{"formula": "aqueous [Cr(NH3)5(H2O)]³⁺", "case": "octahedral, quartet", "xc": "B3LYP-D4/C-PCM with 12 explicit outer waters", "average bond distance between chromium and ammine nitrogen [Å]": 2.082, "average Cr–OH₂ bond length [Å]": 2.020, "number of H-bonds donated by the solute to the outer waters": 9, "H-bond count with outer waters (solute as acceptor)": 0.00}